Simulation summary

According to LDA, the (11-20) face of Sc-Zn-Ga compound Sc3Zn2Ga [P-3m1, No. 164] (9.3 Å thick film) (remark: doubtful: it includes the strain energy of another functional's geometry) has a surface energy of 1.6 J/m2.
According to r²SCAN+SOC, the (1 0 0) face of Cs2PdHgCl6 (cesium palladium mercury chloride) [I4/mmm, No. 139] (7.4 Å thick film) (remark: doubtful: it includes the strain energy of another functional's geometry) has a surface energy of 0.2 J/m2.
According to HSE06, the (1 0 0) face of BaBiFS2 [P4/nmm, No. 129] (4.2 Å thick film) has a surface energy of 0.2 J/m2.
At the BLYP level, the (1 1 0) face of B2 RuTi (10.8 Å thick film) (remark: doubtful: it includes the strain energy of another functional's geometry) shows a surface energy of 1.9 J/m2.
At the WC level, the (1 0 0) face of RbMgSb (rubidium magnesium antimonide) [P4/nmm, No. 129] (21.8 Å thick film) (remark: doubtful: it includes the strain energy of another functional's geometry) shows a surface energy of 0.5 J/m2.
At the SevenNet-l3i5 (machine-learned potential) level, the (1 1 0) face of PdAg2GaF6 (palladium silver gallium fluoride) [P-1, No. 2] (6.5 Å thick film) shows a surface energy of 0.3 J/m2.
According to PBEsol, the (0 1 0) face of CdCu2GeSTe3 [Cm, No. 8] (12.7 Å thick film) has a surface energy of 0.5 J/m2.
At the PBEsol level, the (110) surface of RbKMnF6 [F-43m] (8.8 Å film) shows a surface energy of 0.2 J/m2.
According to HSE06, the (0 1 0) face of ZnSe (zinc selenide) [Pmmn, No. 59] (6.1 Å thick film) has a surface energy of 0.2 J/m2. In the lab, ZnSe (F-43m) shows a surface energy of 0.6 J/m² ((110) face, fracture energy, fracture experiments).
According to PET-OMat-S (machine-learned potential), the (0 1 0) face of Sc3SiTe2 [C2/m, No. 12] (12.0 Å thick film) has a surface energy of 1.3 J/m2.
At the HSE06 level, the (1 1 0) face of Zr-Ru-Pd compound Zr2RuPd [P4/mmm, No. 123] (4.6 Å thick film) (remark: doubtful: it includes the strain energy of another functional's geometry) shows a surface energy of 1.5 J/m2.
According to HISS, the (0 1 0) face of V-Ru compound V7Ru5 [Cmmm, No. 65] (18.9 Å thick film) (remark: doubtful: it includes the strain energy of another functional's geometry) has a surface energy of 2.7 J/m2.
At the HSE06 level, the (10-10) face of Po3Ra2Sr [P-3m1, No. 164] (4.4 Å thick film) (remark: doubtful: it includes the strain energy of another functional's geometry) shows a surface energy of 0.6 J/m2.
At the PBEsol level, the (11-20) face of HgZn4Te5 (mercury zinc telluride) [R3m, No. 160] (8.7 Å thick film) shows a surface energy of 0.3 J/m2.
At the PBEsol level, the (1 0 0) face of Ni-Al compound NiAl2 [I4/mmm, No. 139] (6.0 Å thick film) shows a surface energy of 1.7 J/m2.
According to r²SCAN+D3(BJ)-ATM, the (1 0 0) face of Ti-In compound Ti8In [I4/mmm, No. 139] (4.4 Å thick film) (remark: doubtful: it includes the strain energy of another functional's geometry) has a surface energy of 2.4 J/m2.